## Sr2PbO4-type Cd2SnO4, +0.75% strain applied along the [001] axis
DFT-HSE06 results
calculated energy gap: 2.04 eV

## Ti2InAlC [No. 123]
DFT-HSE06 results
electronic density of states near the Fermi level (within about 0.2 eV): 0.531 states/eV per atom